the gas-phase dissociative ionization e⁻ + SiCpCl → SiCp + Cl⁺ + 2 e⁻ by ωB97M-V//ωB97X-D3(BJ) (remark: not checked against measurements) => thermodynamic threshold energy at 0 K 17.60 eV
Au(NH₃)⁺ formation from gas-phase AuCl(NH₃) (e⁻ + AuCl(NH₃) → Au(NH₃)⁺ + Cl + 2e⁻) by PBE0-D3(BJ)//ωB97X-D3(BJ) (remark: not checked against measurements) => thermodynamic threshold energy at 0 K 11.15 eV
dissociative electron attachment to gas-phase InF₂ yielding InF⁻ + F by ωB97M-V//ωB97X-D3(BJ) (remark: not checked against measurements) => thermodynamic threshold energy at 0 K 2.37 eV
gas-phase dissociative electron attachment e⁻ + ZnMe(NHMe) → ZnMe + NHMe⁻ by ωB97M-V//ωB97X-D3(BJ) (remark: not checked against measurements) => thermodynamic threshold energy at 0 K 2.86 eV
dissociative electron attachment to gas-phase GaHI₂ yielding GaHI⁻ + I by r2SCAN-D4//ωB97X-D3(BJ) (remark: not checked against measurements) => thermodynamic threshold energy at 0 K 0.94 eV
the gas-phase ion-pair formation e⁻ + Si(vinyl)F → Si(vinyl)⁺ + F⁻ + e⁻ by CCSD(T)//ωB97X-D3(BJ) (remark: not checked against measurements) => thermodynamic threshold energy at 0 K 9.75 eV
gas-phase ion-pair formation e⁻ + YHEt2 → YEt2⁺ + H⁻ + e⁻ by ωB97M-V//ωB97X-D3(BJ) (remark: not checked against measurements) => thermodynamic threshold energy at 0 K 7.53 eV
gas-phase DEA reaction HCO + e⁻ → CO + H⁻ by B2GP-PLYP-D3(BJ)//ωB97X-D3(BJ) (remark: not checked against measurements) => thermodynamic threshold energy at 0 K 0.16 eV
gas-phase ion-pair formation e⁻ + Ga(NEtMe)3 → Ga(NEtMe)2⁻ + NEtMe⁺ (rearranged) + e⁻ by ωB97M-V//ωB97X-D3(BJ) (remark: not checked against measurements) => thermodynamic threshold energy at 0 K 6.63 eV
gas-phase DEA reaction IF₇ + e⁻ → IF₆ + F⁻ by r2SCAN-D4//ωB97X-D3(BJ) (remark: not checked against measurements) => thermodynamic threshold energy at 0 K -1.87 eV
the gas-phase dissociative ionization e⁻ + Pd(allyl)(NH2) → Pd(NH2)⁺ + allyl + 2 e⁻ by ωB97M-V//ωB97X-D3(BJ) (remark: not checked against measurements; unsure, as CCSD(T) disagrees) => thermodynamic threshold energy at 0 K 10.26 eV
gas-phase dissociative ionization e⁻ + Ir(MeCp)2 → Ir(MeCp)⁺ + MeCp + 2 e⁻ by r2SCAN-D4//ωB97X-D3(BJ) (remark: not checked against measurements) => thermodynamic threshold energy at 0 K 10.82 eV
gas-phase DEA reaction InH₂Cl + e⁻ → InHCl + H⁻ by r2SCAN-D4//ωB97X-D3(BJ) (remark: not checked against measurements) => thermodynamic threshold energy at 0 K 2.11 eV
F⁻ + AlBr⁺ ion-pair channel of gas-phase AlFBr under electron impact by PBE0-D3(BJ)//ωB97X-D3(BJ) (remark: not checked against measurements) => thermodynamic threshold energy at 0 K 10.34 eV
gas-phase dissociative electron attachment e⁻ + NEt → CH3CHN + H⁻, parent molecule: ethylnitrene by ωB97M-V//ωB97X-D3(BJ) (remark: not checked against measurements) => thermodynamic threshold energy at 0 K 0.51 eV
gas-phase EI fragmentation Au(OH) + e⁻ → [OH]⁺ + Au + 2e⁻ by B2GP-PLYP-D3(BJ)//ωB97X-D3(BJ) (remark: not checked against measurements) => thermodynamic threshold energy at 0 K 15.24 eV
CoCl⁻ + CO channel of dissociative attachment to CoCl(CO) in the gas phase by PBE0-D3(BJ)//ωB97X-D3(BJ) (remark: not checked against measurements) => thermodynamic threshold energy at 0 K 0.49 eV
gas-phase dissociative ionization e⁻ + SiMe3(NHSiMe3) → SiMe3 + NHSiMe3⁺ (rearranged) + 2 e⁻ by CCSD(T)//ωB97X-D3(BJ) (remark: not checked against measurements) => thermodynamic threshold energy at 0 K 10.69 eV
gas-phase ion-pair formation e⁻ + GaMe2(NEtMe) → GaMe2⁻ + NEtMe⁺ (rearranged) + e⁻ by B2GP-PLYP-D3(BJ)//ωB97X-D3(BJ) (remark: not checked against measurements) => thermodynamic threshold energy at 0 K 7.70 eV
gas-phase dissociative electron attachment e⁻ + HfCl3(SMe) → HfCl3⁻ + SMe by CCSD(T)//ωB97X-D3(BJ) (remark: not checked against measurements) => thermodynamic threshold energy at 0 K 2.43 eV
gas-phase dissociative ionization e⁻ + Hf(tBu)Cl3 → HfCl3⁺ + tBu + 2 e⁻ by PBE0-D3(BJ)//ωB97X-D3(BJ) (remark: not checked against measurements) => thermodynamic threshold energy at 0 K 10.60 eV
gas-phase DEA reaction SiFClI + e⁻ → SiFI + Cl⁻ by B2GP-PLYP-D3(BJ)//ωB97X-D3(BJ) (remark: not checked against measurements) => thermodynamic threshold energy at 0 K -0.66 eV
gas-phase dissociative electron attachment e⁻ + GeMe2Cl → GeMe2 + Cl⁻ by r2SCAN-D4//ωB97X-D3(BJ) (remark: not checked against measurements; a structure keeps a stray imaginary mode) => thermodynamic threshold energy at 0 K -0.21 eV
gas-phase dissociative electron attachment e⁻ + Ir(thd)(CO)2 → Ir(thd)(CO)⁻ + CO, thd: 2,2,6,6-tetramethyl-3,5-heptanedionato by r2SCAN-D4//ωB97X-D3(BJ) (remark: not checked against measurements) => thermodynamic threshold energy at 0 K 1.49 eV
SiH⁻ + NH₂ channel of dissociative attachment to SiH(NH₂) in the gas phase by r2SCAN-D4//ωB97X-D3(BJ) (remark: not checked against measurements) => thermodynamic threshold energy at 0 K 2.89 eV
gas-phase dissociative electron attachment e⁻ + SiF(OMe) → SiF⁻ + OCH3 by ωB97M-V//ωB97X-D3(BJ) (remark: not checked against measurements) => thermodynamic threshold energy at 0 K 4.25 eV
CBr₂⁺ formation from gas-phase COBr₂ (e⁻ + COBr₂ → CBr₂⁺ + O + 2e⁻) by r2SCAN-D4//ωB97X-D3(BJ) (remark: not checked against measurements) => thermodynamic threshold energy at 0 K 15.97 eV
electron-impact ion-pair formation from gas-phase SeO₂(OH) yielding SeO₂⁺ and OH⁻ by r2SCAN-D4//ωB97X-D3(BJ) (remark: not checked against measurements) => thermodynamic threshold energy at 0 K 11.07 eV
gas-phase dissociative ionization e⁻ + MoCp(CO)2(NO) → Mo(CO)2(NO) + Cp⁺ + 2 e⁻ by B2GP-PLYP-D3(BJ)//ωB97X-D3(BJ) (remark: not checked against measurements; the double hybrid and the other functionals disagree; spin-contaminated) => thermodynamic threshold energy at 0 K 14.23 eV
ionizing collision of an electron with a free CHF₂O molecule producing HCOF + F⁺ + 2e, parent molecule: difluoromethoxy radical by CCSD(T)//ωB97X-D3(BJ) (remark: not checked against measurements) => thermodynamic threshold energy at 0 K 18.36 eV
dissociative electron attachment to gas-phase As(OH)₂ forming OH⁻ and As(OH) by ωB97M-V//ωB97X-D3(BJ) (remark: not checked against measurements) => thermodynamic threshold energy at 0 K 1.83 eV
gas-phase DEA reaction WH₂Cl₄ + e⁻ → WHCl₄ + H⁻ by CCSD(T)//ωB97X-D3(BJ) (remark: not checked against measurements) => thermodynamic threshold energy at 0 K 1.30 eV